Calculated properties

With ωB97M-V/C-PCM//B3LYP-D4, we obtain for the aqueous cleavage of the Zr-N bond of ZrF3-NHZr(OH)3 (a cluster model of the oxidised surface of a nitride of Zr) by acid hydrolysis with H3O⁺ (3 further explicit waters, etchant at 1 mol/L, hydrolysis) (remark: this method missed its lab check; the metal has fewer neighbors than in many solids, so may react far more easily than its film; the metal may hold too few waters; ωB97M-V's barriers on metals are below measured ones; forms with a further bridge, which can be much lower, were left out) a Δ‡G at 25 °C (greatest increase from the reactants or any preceding local minimum) of 55.7 kJ mol⁻¹ and a base-10 logarithm of the per-bond Eyring rate in s⁻¹ at 25 °C and an etchant concentration of 1 mol L⁻¹ of 3.0.
With ωB97M-V/SMD//B3LYP-D4 with no outer waters, we obtain for the aqueous conversion of [Co(C2H5O7P2)(H2O)4]⁻ (octahedral, quartet, ligand bound by 2 phosphoryl O, protonated at alcohol O and phosphoryl O) to [Co(C2H5O7P2)(H2O)3]⁻ (trigonal bipyramidal, quartet, ligand bound by 2 phosphoryl O, protonated at alcohol O and phosphoryl O) (balanced by liquid water; ligand, in any protonation state: 1-hydroxyethane-1,1-diphosphonate) (remark: not checked against measurements) a standard Gibbs free energy change at 25 °C of 9.9 kJ mol⁻¹.
With detailed balance with unit sticking on r2SCAN+rVV10//rev-vdW-DF2, we obtain for AlBr₂Cl adsorbed on the Al-terminated Al₃Ti(110) surface (remark: the same calculation in rev-vdW-DF2 missed its lab check on binding energies) a log10 of the thermal desorption rate constant k_des in s⁻¹ at 200 °C of -5.9, a log10 of the thermal desorption rate constant k_des in s⁻¹ at 300 °C of -1.9 and a log10 of the thermal desorption rate constant k_des in s⁻¹ at 400 °C of 0.8.
Calculations on tetrakis(dimethylamido)hafnium adsorbed on a full inhibitor layer of butyl(dimethylamino)dimethylsilane (bound by SiMe2(nBu)(NMe2) → SiC8H20N* + ½ H2; 2.0 per nm²), less one molecule per cell, on pristine W(110) (slab cell with a surface area of 1.48 nm²) with transition-state theory on optB88-vdW//r2SCAN+rVV10 (remark: not checked against measurements; with estimated vibrations) yield an activation energy of non-dissociative desorption at 250 °C (Arrhenius) of 0.93 eV, a log10 of the molecular desorption rate constant in s⁻¹ at 150 °C of 8.0, a log10 of the molecular desorption rate constant in s⁻¹ at 250 °C of 10.2 and a log10 of the molecular desorption rate constant in s⁻¹ at 350 °C of 11.6.
Calculations on substitutional Se on the C site in 3C-silicon carbide with DFT-r2SCAN yield a selenium Bader net charge at a total defect charge of +2 of -1.55 e and a selenium Bader net charge at a total defect charge of +1 of -1.51 e.
With HSE06 (relaxed in HSE06), we obtain for H interstitial in amorphous In-Ga-Zn-O (In:Ga:Zn = 1:3:2) (remark: a learned potential made the glass; not checked against measurements; the RPA puts such levels lower in energy) a width (standard deviation) of the distribution of (+1/-1) transition levels over sites (charge -1 limited to the hydride form) of 0.11 eV.
Calculations on substitutional Ru on the Ti site in PZT 50/50 (R3m) with DD-RSH-CAM (remark: less sure for a partly filled d or f shell; a charge may not be stable; the carriers may be the host's own) yield a (2-/4-) thermodynamic transition level above the valence band edge of 4.11 eV and a (2-/4-) thermodynamic transition level below the conduction band edge of 0.28 eV.
Calculations on adsorbed HCl on bare Mo(110) (coverage 0.89 per nm², reacted: split into Cl (on Mo) and H (on Mo), 1 Cl-H bond opened) with vdW-DF2 (remark: the same calculation in r2SCAN+rVV10 missed its lab check; other products may be lower) yield an E_ads for reactive adsorption from the gas phase (negative if exothermic) of -2.43 eV.
With r2SCAN+rVV10, we obtain for the reaction O-H* + O-Hf(C5H5)(NMe2)2* → (O)2Hf(C5H5)(NMe2)* + HNMe2 (later ligand exchange; following O-H* + HfCp(NMe2)3 → O-Hf(C5H5)(NMe2)2* + HNMe2; the grafted Hf is bonded to two O of the surface) on monoclinic ZrO₂(1̄11) with a bridging hydroxyl coverage of 4.5 OH/nm² (lateral cell area of 1.33 nm²) (remark: this method missed its lab check on barriers) a ΔE‡ of 0.38 eV, an activation energy of the reverse reaction starting from the adsorbed products of 0.44 eV and an overall energy barrier including desorption (largest rise from any state to a later one) of 0.51 eV.
With r2SCAN+rVV10, we obtain for the reaction Si3H8(g) → Si2H5* + SiH3* (dissociative adsorption) at two neighbouring rebonded atoms at a step's foot (bare Si and bare Si) on otherwise H-covered Si(001)-2×1 with rebonded SB steps (4.73 nm² cell) a final-state Si–Si bond length for the shorter of the two newly formed bonds of 2.34 Å and a newly formed Si–Si bond length in the product (longer of two) of 2.35 Å.
Calculations on the reaction Ti(C2H4)CpCl2* → TiCpCl2* + C2H4* on Al-terminated γ-TiAl(110) with optB88-vdW//rev-vdW-DF2 (remark: the same calculation in rev-vdW-DF2 missed its lab check) yield an ETS − EIS, with the adsorbed reactant as initial state of 0.40 eV.
Calculations on t-phase ZrO₂ (P42/nmc) with 3.12% Ca (cation-site basis) and 1.56% compensating O vacancies (O-site basis) (unstressed, disorder represented by a single Zr₃₁CaO₆₃ quasirandom cell) with DFT-r2SCAN (remark: not checked against measurements) yield a direction-averaged optical permittivity of 5.01.